When SnGeO4 (No. 65) (+2.4% biaxial strain in the (100) plane, other dimensions held) is calculated with vdW-DF-C09 (remark: doubtful: the gap is so narrow that the bands may be inverted), the mh* (harmonic average over directions) is 1.453 m_e. When La2SrTe2F4 (No. 139) is calculated with OFR2, the mh* (harmonic average over directions) is 0.463 m_e. When Cu3Lu3SeS5 (No. 157) (+1.5% shear strain between [1-100] and [11-20]) is calculated with r²SCAN+D4, the mh* (harmonic average over directions) is 0.528 m_e, the E_strain is 0.658 meV atom⁻¹ and the shear stress component is 0.716 GPa. When SrCaMgPAs (Cmc21) (+3.6% biaxial strain in the (100) plane, other dimensions held) is calculated with GLLB-SC, the mh* (harmonic average over directions) is 0.541 m_e. When Cd3STe2 (No. 44) (on the lattice of Hg3STe2) is calculated with DFT (LDA), the mh* (harmonic average over directions) is 0.104 m_e. When C8H32N4O16P4 (No. 82) (at 2 GPa) is calculated with DFT (r2SCAN) (remark: doubtful), the mh* (harmonic average over directions) is 6.879 m_e. When LiNa3S4 (No. 38) is calculated with vdW-DF3-opt2, the mh* (harmonic average over directions) is 2.348 m_e. When AlInCu2O4 (No. 10) is calculated with DFT (LDA), the mh* (harmonic average over directions) is 1.143 m_e. We ran r²SCAN+D3(BJ)-ATM on C16F8I2 (No. 14) and found that its mh* (harmonic average over directions) is 5.942 m_e. When In3YLa2S6 (No. 12) (+0.75% biaxial strain in the (010) plane) is calculated with WC, the mh* (harmonic average over directions) is 0.350 m_e. When IrSr2O4 (No. 123) is calculated with DFT (PBEsol) (remark: doubtful: the gap is so narrow that the bands may be inverted), the mh* (harmonic average over directions) is 0.584 m_e. When CuCdHgGaSe4 (I-4) is calculated with DFT (r2SCAN) (remark: doubtful: the gap is so narrow that the bands may be inverted), the mh* (harmonic average over directions) is 0.099 m_e.